When KInO2 (space group Pna21, #33) is calculated with DFT-PBEsol (remark: without LO-TO splitting), the highest-frequency Γ mode without LO–TO splitting is 629 cm-1.
We ran optPBE-vdW on AgIn3As2S2 (space group P-4m2, #115) (remark: without LO-TO splitting) and found that its highest-frequency Γ mode without LO–TO splitting is 266 cm-1.
We ran DFT-PBEsol on ordered Ge0.375Si0.625 (space group R3m, #160) (-0.8% uniaxial strain along [0001]) (remark: without LO-TO splitting) and found that its highest-frequency Γ mode without LO–TO splitting is 488 cm-1.
We ran PET-OMAD-S (machine-learned potential) on Al7P2As4Sb (space group R3m, #160) (remark: without LO-TO splitting) and found that its highest-frequency Γ mode without LO–TO splitting is 437 cm-1.
When MgScSn2 (space group P4/mmm, #123) is calculated with DFT-r2SCAN (remark: without LO-TO splitting), the highest-frequency Γ mode without LO–TO splitting is 222 cm-1.
We ran WC on LiAg2Si (space group Fm-3m) (remark: without LO-TO splitting) and found that its highest-frequency Γ mode without LO–TO splitting is 358 cm-1.
When La2Zr2O5Te2 (space group I4/mmm) (at 6 GPa) is calculated with PET-MAD-S 1.6 (machine-learned potential) (remark: without LO-TO splitting), the highest-frequency Γ mode without LO–TO splitting is 833 cm-1.
We ran PET-MAD-S 1.6 (machine-learned potential) on In3Al5P6Bi2 (space group R3m, #160) (remark: without LO-TO splitting) and found that its highest-frequency Γ mode without LO–TO splitting is 458 cm-1.